Computed values

1. Li2PdO2 (Immm), (010) surface, 7.6 Å film: PBEsol calculated direct band gap 1.325 eV
2. L12 LaSn3 (Pm-3m, No. 221), substitutional Y on the La site (YLa), site fraction 1/8: PBE (remark: doubtful: it includes the strain energy of another functional's geometry) substitution energy 0.49 eV
3. zinc-blende CdSe, substitutional Cu on the Cd site (CuCd), site fraction 1/16: r2SCAN largest on-site spin moment 0.279 μB
4. trigonal Pb6S5Se (P-3m1, No. 164): PBE lattice parameter a 4.271 Å, unit-cell edge length c 20.93 Å
5. trigonal ZnSiN2 (P3m1, No. 156): PBE orientationally averaged effective hole mass (harmonic average) 0.650 m_0
6. orthorhombic HfTiN (Cmmm, No. 65), neutral N vacancy (VN) (next to 4 Hf and 2 Ti), 24-atom supercell, elemental reference states: PET-OMat-S (machine-learned potential) E_form 4.27 eV
7. NbMo (P2/m): PBEsol lattice parameter a 2.785 Å, b 4.501 Å, unit-cell edge length c 7.792 Å, calculated density 9.633 g/cm^3, avg. NN distance rNN 2.695 Å, β angle of the conventional unit cell 90.23 deg
8. monoclinic In6Se5S (Cm, No. 8): PBE+D3 calculated max. energy gap near EF 0.361 eV, calculated occupied-unoccupied gap 0.361 eV
9. orthorhombic ScIn2N3 (Cmc21, No. 36), (100) face, t_film = 10.7 Å: r2SCAN surface formation energy 1.53 J m-2
10. Co2PtAl (Pmmm), (110) surface, 4.3 Å film: PBEsol avg. NN distance rNN 2.461 Å, film thickness (nucleus to nucleus) 2.532 Å, closest atom–atom distance 2.364 Å
11. diamond-cubic Ge: Tersoff (force field) incompressibility 76 GPa [lab value: bulk modulus = 75 GPa (4-coordinated)]
12. K2RhF6, (10-10) surface slab, ≈10 Å thick, K → Cs substitution at the outermost K sites: HSE06 largest on-site spin moment 0.800 μB
13. hexagonal WRu (P-6m2, No. 187), neutral Ru-on-W antisite (RuW), 36-atom supercell: PBE DOS near EF (about ±0.4 eV) 0.836 states/eV per atom
14. rhombohedral Sb2STe2 (R3m, No. 160): MACE-MPA-0+D3(BJ) (machine-learned potential) incompressibility 47 GPa
15. Ge9Si (R3m), neutral Ge vacancy (site 1 of 9), 30-atom cell, Si-rich: rSCAN (remark: doubtful: it includes the strain energy of another functional's geometry) E_form 2.91 eV
16. orthorhombic ordered Sr0.5Ca0.5H2 (Pmc21, No. 26), (010) face, t_film = 13.9 Å: PBEsol surface formation energy 0.70 J m-2
17. monoclinic SbBr3 (C2/m, No. 12): HSE06 calculated direct band gap 2.849 eV
18. trigonal PtNiAl3 (P3m1, No. 156), (11-20) face, t_film = 8.3 Å: PBE DOS near EF (about ±0.2 eV) 0.349 states/eV per atom
19. Sb2Se3, sheet: HSE06@PBE calculated max. energy gap near EF 1.267 eV, calculated occupied-unoccupied gap 1.267 eV
20. hexagonal MoSi2, (0001) face, t_film = 11.0 Å: revPBE (remark: doubtful: it includes the strain energy of another functional's geometry) surface formation energy 1.88 J m-2
21. In2SbAs (Cm), (010) surface, 20.1 Å film: r2SCAN (remark: doubtful: it includes the strain energy of another functional's geometry) surface formation energy 0.49 J m-2
22. O3-NaCrO2, neutral Cr vacancy (VCr), 28-atom supercell, elemental reference states: LDA (remark: not the ground state; doubtful: it includes the strain energy of another functional's geometry) E_form 2.91 eV
23. tetragonal AlBAs2 (P-4m2, No. 115): PBEsol+D3(BJ) (remark: doubtful: it includes the strain energy of another functional's geometry) enthalpy of mixing ΔH_mix from the F-43m end members BAs and AlAs 216.0 meV/atom
24. CdZnTe2 (P3m1), (11-20) surface, 6.8 Å film: HSE06@PBE ionization potential (IP) 5.94 eV
25. B2 WMo (Pm-3m), (110) surface, 11.1 Å film: PET-OMat-S (machine-learned potential) surface formation energy 3.00 J m-2
26. cubic Si3C5 (P-43m, No. 215): revPBE transverse elastic wave velocity in the polycrystal 8.192 km/s, θD from the mean sound velocity 1271 K
27. B11 TiCu, (100) face, t_film = 4.7 Å: LDA DOS near EF (about ±0.2 eV) 0.997 states/eV per atom
28. hcp Co (P63/mmc), (0001) surface, 7.9 Å film: LDA magnetization M 1.62 μB/atom
29. Mg5Zn (P2/m), Ag substituting for Zn, 1 in 4: PET-MAD-S 1.6 (machine-learned potential) substitution energy -0.21 eV
30. monoclinic LuTaO4 (P2/c, No. 13): vdW-DF2 (remark: doubtful: it includes the strain energy of another functional's geometry) formation energy from the elements -3.59 eV per atom
31. SnSi2CGe2 (Imm2): optB88-vdW (remark: doubtful: it includes the strain energy of another functional's geometry) formation energy from the elements 0.40 eV per atom
32. WC-type NbN, (11-20) face, t_film = 8.8 Å: PBE DOS near EF (about ±0.2 eV) 0.539 states/eV per atom